First-principles data

| Compound | Case | Theory | Remark | Result |
|---|---|---|---|---|
| CO$_2$* → CO* + O* on Ir(211) precovered with 9.1 O/nm² | 1.09 nm² cell | optB88-vdW//rev-vdW-DF2 | not checked against measurements; the layer rearranges into a higher form than its reference, and a lower one may exist; the layer has a lower arrangement that the search missed; the search may have missed a lower arrangement of the layer | reaction energy (each species adsorbed separately) 0.45 eV |
| the reaction SiH2SiH2* → 2 SiH2* on Si-terminated Mo3Si(110) precovered with 5.9 O per nm² | 1.35 nm² cell | rev-vdW-DF2 | not checked against measurements; an adsorbate has partly split; the layer rearranges into a higher form than its reference, and a lower one may exist | reaction energy (each species adsorbed separately) -0.18 eV |
| elementary step C$_6$H$_6$* → CHCHCHCHCHCH* on the Rh(100) surface | - | r²SCAN+rVV10//rev-vdW-DF2 | not checked against measurements | reaction energy (each species adsorbed separately) 0.73 eV |
| surface reaction PCH$_3$_ads → CH$_3$_ads + P_ads on single-crystal Cu(111) | - | r²SCAN+rVV10//rev-vdW-DF2 | not checked against measurements | reaction energy (each species adsorbed separately) 0.55 eV |
| SiHCl$_3$* dissociation to SiHCl$_2$* + Cl* on the (111) face of Si-terminated CoSi$_2$ carrying 6.3 CH$_2$CHCH$_2$ per nm² | 1.12 nm² cell | optB88-vdW//rev-vdW-DF2 | not checked against measurements; the surface itself rearranges; the layer rearranges into a higher form than its reference, and a lower one may exist; an adsorbed state may be short-lived; the search may have missed a lower arrangement of the layer | reaction energy (each species adsorbed separately) 1.31 eV |
| the reaction cyclo[C(CH3)(SiCl2)CHCHCHCH]* → (MeCp)* + SiCl2* on Si-terminated HfSi(210) (axes b < c < a) | - | RPBE//rev-vdW-DF2 | not checked against measurements | reaction energy (each species adsorbed separately) -0.79 eV |
| the reaction PH3* → PH2* + H* on Al/Cu-terminated θ-CuAl2(101) | - | r²SCAN+rVV10//rev-vdW-DF2 | not checked against measurements | reaction energy (each species adsorbed separately) -0.61 eV |
| vitreous HfSiO$_4$ | reaction Hf-O + H2S → Hf-SH + H-O of one molecule with one Hf-O bond, mean over 3 typical bonds | r²SCAN on r²SCAN+rVV10 geometries | the same calculation in r2SCAN+rVV10 missed its lab check on reaction energies; a learned potential made the glass; the search is unsure in glasses with a metal; many such bonds gave no path; at some sites the attacked bond doesn't fully break; at some sites it includes a lasting rearrangement of the glass | reaction energy (from the free gas and the empty glass, negative if favourable) 1.21 eV |